DFT results

Compound, System, Method, Remark, Quadrupole coupling C_Q of ¹⁷O [MHz], Field-gradient asymmetry η
amorphous-phase InGaZnO4, "O atom (bonded to 2 In, 1 Ga and 1 Zn; 2.88 Å from the defect) at interstitial H (charge -1; as H on metal; nearest metals Ga at 1.5 Å, Zn at 2.3 Å, Ga at 2.5 Å, Ga at 2.9 Å and Zn at 3.0 Å)", r2SCAN meta-GGA, such values missed their lab check; a learned potential made the glass; the structure isn't a minimum in HSE06; usually not the lowest form at this charge, 2.92, 0.50